First-principles data

DFT-r2SCAN run on InGaZnO4 (amorphous, quench rate = 3 K/ps), In atom (bonded to 6 O; 2.61 Å from the defect) at interstitial H (charge +1; as a hydroxyl; nearest metals In at 2.6 Å, Zn at 2.6 Å, In at 2.6 Å, Ga at 2.7 Å and Zn at 2.9 Å) (remark: not checked against measurements; a learned potential made the glass; includes a lasting rearrangement of the glass; without the cell's charged background, about 0.2 eV higher per unit of positive charge; with the core hole its sign may differ) finished: initial-state In 1s binding energy relative to the average for indium in the defect-free film = 0.11 eV, defect-induced initial-state shift in the In 1s binding energy of the same atom = 0.24 eV
DFT-r2SCAN run on amorphous In-Ga-Zn-O (In:Ga:Zn = 4:1:1), In atom (bonded to 4 O and 1 H; to 5 O without the defect; 1.82 Å from the defect) at interstitial H (charge -1; as H on metal; nearest metals Zn at 1.6 Å, In at 1.8 Å, In at 3.0 Å, Ga at 3.2 Å and In at 3.2 Å) (remark: not checked against measurements; a learned potential made the glass; usually not the lowest form at this charge; without the cell's charged background, about 0.2 eV higher per unit of positive charge; with the core hole its sign may differ) finished: initial-state In 1s binding energy relative to the average for indium in the defect-free film = 0.34 eV, defect-induced initial-state shift in the In 1s binding energy of the same atom = -0.30 eV